Within r2SCAN+rVV10, NbNi₂Te₃ [P2₁/m] is found to have a shear modulus of 19.8 GPa, a Young's modulus of 50.6 GPa, a Poisson ratio of 0.28, a density of 7.20 g/cm³, a hydrostatic bulk modulus of 32.1 GPa and a universal anisotropy index of 2.7. V₃S₂ [I4/mmm] was studied in r2SCAN+rVV10, where its shear modulus equals 56.5 GPa, its Young's modulus equals 130 GPa, its Poisson ratio equals 0.15, its density equals 4.83 g/cm³, its hydrostatic bulk modulus equals 48.7 GPa and its universal anisotropy index equals 3.8. Within r²SCAN, MgZrPtZn [F-43m] is found to have a shear modulus of 45.7 GPa, a Young's modulus of 123 GPa, a Poisson ratio of 0.34, a density of 9.09 g/cm³, a hydrostatic bulk modulus of 128 GPa and a universal anisotropy index of 1.2. Zr₆PtZn₅ [Immm] was studied in r²SCAN, where its shear modulus equals 35.8 GPa, its Young's modulus equals 97.7 GPa, its Poisson ratio equals 0.37, its density equals 8.03 g/cm³, its hydrostatic bulk modulus equals 121 GPa and its universal anisotropy index equals 1.7. BaPdSe2 [Cmcm] was studied in r2SCAN+rVV10, where its shear modulus equals 20.1 GPa, its Young's modulus equals 52.1 GPa, its Poisson ratio equals 0.30, its density equals 5.94 g/cm³, its hydrostatic bulk modulus equals 42.4 GPa and its universal anisotropy index equals 0.48. Within r2SCAN+rVV10, C6H2Cl3OTl [C2/c] is found to have a shear modulus of 7.4 GPa, a Young's modulus of 19.1 GPa, a Poisson ratio of 0.28, a density of 3.42 g/cm³, a hydrostatic bulk modulus of 14.3 GPa and a universal anisotropy index of 0.83. La₅Y₃ [Pmmm] was studied in r²SCAN, where its shear modulus equals 18.1 GPa, its Young's modulus equals 44.6 GPa, its Poisson ratio equals 0.23, its density equals 5.49 g/cm³, its hydrostatic bulk modulus equals 27.5 GPa and its universal anisotropy index equals 0.93. Within r²SCAN, GdIr₃B₂ [P6/mmm] is found to have a shear modulus of 143 GPa, a Young's modulus of 363 GPa, a Poisson ratio of 0.27, a density of 15.6 g/cm³, a hydrostatic bulk modulus of 263 GPa and a universal anisotropy index of 0.06. Within r2SCAN+rVV10, Ga₂Nb₃S₆ [R32] is found to have a shear modulus of 28.7 GPa, a Young's modulus of 68.8 GPa, a Poisson ratio of 0.20, a density of 4.49 g/cm³, a hydrostatic bulk modulus of 25.6 GPa and a universal anisotropy index of 4.8. Within r²SCAN, Sc2PtIn [P4/mmm] is found to have a shear modulus of 28.5 GPa, a Young's modulus of 77.3 GPa, a Poisson ratio of 0.36, a density of 8.23 g/cm³, a hydrostatic bulk modulus of 87.6 GPa and a universal anisotropy index of 6.7. BaSr2CaNi [P4/mmm] was studied in r²SCAN, where its shear modulus equals 10.6 GPa, its Young's modulus equals 26.8 GPa, its Poisson ratio equals 0.26, its density equals 3.21 g/cm³, its hydrostatic bulk modulus equals 18.7 GPa and its universal anisotropy index equals 0.17. Within r2SCAN+U, CaV₄O₁₀ [Pmm2] is found to have a shear modulus of 35.7 GPa, a Young's modulus of 89.6 GPa, a Poisson ratio of 0.26, a density of 3.45 g/cm³, a hydrostatic bulk modulus of 41.6 GPa and a universal anisotropy index of 2.6. Within r²SCAN, CaZnF₄ [I4₁/amd] is found to have a shear modulus of 15.0 GPa, a Young's modulus of 42.1 GPa, a Poisson ratio of 0.40, a density of 3.43 g/cm³, a hydrostatic bulk modulus of 72.1 GPa and a universal anisotropy index of 26. Measurements on FePt2Cu (tulameenite, P4/mmm) find a density of 14.9 g/cm³. Within r²SCAN, FePt2Cu [I4/mmm] is found to have a shear modulus of 83.7 GPa, a Young's modulus of 223 GPa, a Poisson ratio of 0.33, a density of 15.5 g/cm³, a hydrostatic bulk modulus of 221 GPa and a universal anisotropy index of 1.1. Within r²SCAN, ScB₃O₆ [C2] is found to have a shear modulus of 25.7 GPa, a Young's modulus of 69.7 GPa, a Poisson ratio of 0.35, a density of 2.51 g/cm³, a hydrostatic bulk modulus of 55.3 GPa and a universal anisotropy index of 12. AgBi₃O₆ [P2/m] was studied in r²SCAN, where its shear modulus equals 32.5 GPa, its Young's modulus equals 86.7 GPa, its Poisson ratio equals 0.33, its density equals 9.01 g/cm³, its hydrostatic bulk modulus equals 77.2 GPa and its universal anisotropy index equals 1.7. Hf2IrGe2 [P4/mbm] was studied in r²SCAN, where its shear modulus equals 92.1 GPa, its Young's modulus equals 236 GPa, its Poisson ratio equals 0.28, its density equals 13.5 g/cm³, its hydrostatic bulk modulus equals 179 GPa and its universal anisotropy index equals 0.27. Within r²SCAN, NaYMgWO₆ [P2₁] is found to have a shear modulus of 77.6 GPa, a Young's modulus of 197 GPa, a Poisson ratio of 0.27, a density of 6.05 g/cm³, a hydrostatic bulk modulus of 141 GPa and a universal anisotropy index of 0.02. (H₆IO₆)(HSO₄) [P1̄] was studied in r2SCAN+rVV10, where its shear modulus equals 9.6 GPa, its Young's modulus equals 24.0 GPa, its Poisson ratio equals 0.24, its density equals 2.91 g/cm³, its hydrostatic bulk modulus equals 14.7 GPa and its universal anisotropy index equals 2.9. Y6Al2CO [Fm-3m] was studied in r²SCAN, where its shear modulus equals 65.7 GPa, its Young's modulus equals 157 GPa, its Poisson ratio equals 0.20, its density equals 4.62 g/cm³, its hydrostatic bulk modulus equals 86.3 GPa and its universal anisotropy index equals 0.01. Pt₂In₂O₇ [Fd3̄m] was studied in r²SCAN, where its shear modulus equals 110 GPa, its Young's modulus equals 283 GPa, its Poisson ratio equals 0.29, its density equals 9.74 g/cm³, its hydrostatic bulk modulus equals 222 GPa and its universal anisotropy index equals 0.01. Ni2VO3(PO4) [Cm] was studied in r2SCAN+U, where its shear modulus equals 59.6 GPa, its Young's modulus equals 156 GPa, its Poisson ratio equals 0.31, its density equals 4.24 g/cm³, its hydrostatic bulk modulus equals 134 GPa and its universal anisotropy index equals 0.44. MnCrTe₄ [P2/m] was studied in r2SCAN+rVV10, where its shear modulus equals 14.3 GPa, its Young's modulus equals 38.1 GPa, its Poisson ratio equals 0.33, its density equals 6.50 g/cm³, its hydrostatic bulk modulus equals 35.4 GPa and its universal anisotropy index equals 2.1. Fe2V2O7 [C2/m] was studied in r2SCAN+U, where its shear modulus equals 33.9 GPa, its Young's modulus equals 92.7 GPa, its Poisson ratio equals 0.37, its density equals 3.99 g/cm³, its hydrostatic bulk modulus equals 116 GPa and its universal anisotropy index equals 0.53. CaRh₄Ga₈ [I4/mmm] was studied in r²SCAN, where its shear modulus equals 65.7 GPa, its Young's modulus equals 170 GPa, its Poisson ratio equals 0.29, its density equals 8.19 g/cm³, its hydrostatic bulk modulus equals 135 GPa and its universal anisotropy index equals 0.17. Within r²SCAN, TaW [C2/m] is found to have a shear modulus of 89.9 GPa, a Young's modulus of 241 GPa, a Poisson ratio of 0.34, a density of 18 g/cm³, a hydrostatic bulk modulus of 255 GPa and a universal anisotropy index of 0.07. YMgCo₂Ni₂ [Imm2] was studied in r²SCAN, where its shear modulus equals 48.8 GPa, its Young's modulus equals 129 GPa, its Poisson ratio equals 0.32, its density equals 6.74 g/cm³, its hydrostatic bulk modulus equals 121 GPa and its universal anisotropy index equals 0.64. Within r²SCAN, Sr2Ag4GaSn3 [P-4m2] is found to have a shear modulus of 17.8 GPa, a Young's modulus of 48.3 GPa, a Poisson ratio of 0.36, a density of 6.98 g/cm³, a hydrostatic bulk modulus of 57.1 GPa and a universal anisotropy index of 0.38. Cs₂S₂O₃·H₂O [C2/m] was studied in r²SCAN, where its shear modulus equals 8.8 GPa, its Young's modulus equals 22.9 GPa, its Poisson ratio equals 0.31, its density equals 3.57 g/cm³, its hydrostatic bulk modulus equals 19.0 GPa and its universal anisotropy index equals 1.4. CaCoNiSi2 [I-4m2] was studied in r²SCAN, where its shear modulus equals 75.2 GPa, its Young's modulus equals 183 GPa, its Poisson ratio equals 0.22, its density equals 4.71 g/cm³, its hydrostatic bulk modulus equals 109 GPa and its universal anisotropy index equals 0.16. LaIrPtIn5 [Imm2] was studied in r²SCAN, where its shear modulus equals 36.6 GPa, its Young's modulus equals 96.7 GPa, its Poisson ratio equals 0.32, its density equals 10 g/cm³, its hydrostatic bulk modulus equals 89.6 GPa and its universal anisotropy index equals 0.18. Within r²SCAN, Hf₂ZrPd₉ [P4/mmm] is found to have a shear modulus of 85.4 GPa, a Young's modulus of 223 GPa, a Poisson ratio of 0.31, a density of 12.3 g/cm³, a hydrostatic bulk modulus of 193 GPa and a universal anisotropy index of 0.23.